Simulation summary

Crystal, Symmetry, System, Method, Calculated band gap [eV], experiment
intermetallic WZn7, "Fm-3m, No. 225", -, HSE06, 0.00, -
intermetallic Nb4ReMo, "Cmmm, No. 65", under an applied pressure of 6 GPa, r²SCAN, 0.00, -
Ta2TiSiC4, P3m1, +2% biaxial strain in the (10-10) plane, HSE06, 0.00, -
intermetallic Sc4Co2NiZn, "R-3m, No. 166", "+4.5% [1-100] uniaxial strain, lateral dimensions fixed", WC, 0.00, -
La3NbO7, Pnma, -, HSE06, 4.48, La3NbO7 (phase not stated): band gap = 3.9 eV (powder)
beryllium zinc telluride BeZnTe2, "P-4m2, No. 115", "(001) biaxial strain, ε = -1.5%", TASK, 2.41, -
Ti3VCrN5, R3m, -, MGGAC, 0.00, -
cadmium gold fluoride CdAuF5, "P-1, No. 2", "(001) biaxial strain, ε = -1.5%", CAM-B3LYP, 7.52, -
ZnHfN2, I41/amd, -, HSE06, 2.10, -
intermetallic MoW6Al, "P4/mmm, No. 123", -, rSCAN, 0.00, -
intermetallic CoAuAgIn, "I-4m2, No. 119", under an applied pressure of 3 GPa, GGA-PBEsol, 0.00, -
HfBaSb2O8, "C2/m, No. 12", with the lattice vectors of BaHfAs2O8, mBEEF, 3.13, -
PbSnBeSe3, I4mm, -, HSE06, 0.31, -
intermetallic NbW2Mo4, "C2/m, No. 12", uniaxially strained by -1.6% along [001], GGA-PBEsol, 0.00, -
intermetallic Ti2Mo3, "R-3m, No. 166", -, r²SCAN, 0.00, -
HgSe, Pnma, -, v2-sregTM, 1.40, HgSe (F-43m): band gap = 0.0 eV (zero-gap material)